DFT results

- rhombohedral As$_{3}$Se$_{2}$ (space group R-3m): r2SCAN+rVV10 resistivity times mean free path along worst axis 29.7 ×10⁻¹⁶ Ω m²
- monoclinic Sn$_{2}$Ni$_{3}$Sr (space group C2/m): r²SCAN resistivity times mean free path along worst axis 37.4 ×10⁻¹⁶ Ω m²
- orthorhombic ZnAu$_{2}$Mg$_{5}$ (space group Pbam): r²SCAN resistivity times mean free path along worst axis 13.8 ×10⁻¹⁶ Ω m²
- SrIn7Sn4 (space group P-1): r²SCAN resistivity times mean free path along worst axis 28.7 ×10⁻¹⁶ Ω m²
- orthorhombic Ni$_{4}$Sr$_{3}$Si$_{4}$ (space group Immm): r²SCAN resistivity times mean free path along worst axis 47.2 ×10⁻¹⁶ Ω m²
- orthorhombic Al$_{2}$Au$_{10}$Ba (space group Fmmm): r²SCAN resistivity times mean free path along worst axis 26.4 ×10⁻¹⁶ Ω m²
- monoclinic Cr$_{3}$VAs$_{4}$ (space group P2/m): r²SCAN resistivity times mean free path along worst axis 38.6 ×10⁻¹⁶ Ω m², spin polarisation of current 29 %
- triclinic NiSi$_{4}$P$_{4}$ (space group P1): r²SCAN resistivity times mean free path along worst axis 259 ×10⁻¹⁶ Ω m²